[r2SCAN+rVV10] Hg2As3I (C2/c): calculated density = 7.80 g/cm³, E_compound − E_competing phases = -20 meV/atom, cohesion energy = 2.15 eV/atom
[r²SCAN] RuOsSi2 (Fm-3m): calculated density = 11.53 g/cm³, E_compound − E_competing phases = 14 meV/atom, cohesion energy = 6.44 eV/atom, total DOS at the Fermi energy = 0.12 per eV per atom
[rev-vdW-DF2] trigonal CaCuI (P-3m1): calculated density = 4.41 g/cm³, E_compound − E_competing phases = 81 meV/atom, total DOS at the Fermi energy = 0.27 per eV per atom
[r²SCAN] hexagonal MoBe4C3 (P6_3/mmc): calculated density = 4.62 g/cm³, E_compound − E_competing phases = 1 meV/atom, cohesion energy = 5.72 eV/atom
[r²SCAN] tetragonal YHg2Pb (P4/mmm): calculated density = 11.61 g/cm³, cohesion energy = 2.38 eV/atom, total DOS at the Fermi energy = 0.408 per eV per atom
[r2SCAN+rVV10] monoclinic Na2TeI2Cl4 (C2/m): calculated density = 3.59 g/cm³, E_compound − E_competing phases = 101 meV/atom, cohesion energy = 2.55 eV/atom
[r²SCAN] hexagonal ThHg2 (P6/mmm): calculated density = 13.96 g/cm³, E_compound − E_competing phases = 28 meV/atom, cohesion energy = 2.62 eV/atom, total DOS at the Fermi energy = 0.66 per eV per atom
[r²SCAN] tetragonal HgCd3Te4 (I-42m): calculated density = 6.59 g/cm³, E_compound − E_competing phases = 141 meV/atom, cohesion energy = 1.93 eV/atom